Simulation summary

Compound  Space group  Case  Theory  Ionization energy [eV]
Ba₂CuGe₂O₇(100)  P-42₁m  12.7 Å film  DFT-PBEsol  4.08
Y₂NiAs₂(11-20)  P6₃/mmc  4.0 Å film  DFT-PBEsol  4.07